Computed values

Calculations on As substituting for N (As_N) in zinc blende BN (neutral, 1e20 defects/cm³, 300 K, relaxation-time approximation) with PBEsol (partly with r²SCAN force constants) + T-matrix and Boltzmann transport (remark: the same calculation in r2SCAN missed its lab check) yield a phonon frequency (below which 50% of the heat is carried) of 11 THz and a phonon mean free path (below which 50% of the heat is carried) of 110 nm.